NbCuBr2F (P2/m) | r²SCAN (remark: doubtful: the cells may be in different spin or electronic states, so their differences needn't come from the stated change) | calculated band gap 0.00 eV
Ta2NaKO6 (P4/mmm), +1.2% biaxial strain in the (110) plane | GGA-PBEsol | calculated band gap 2.03 eV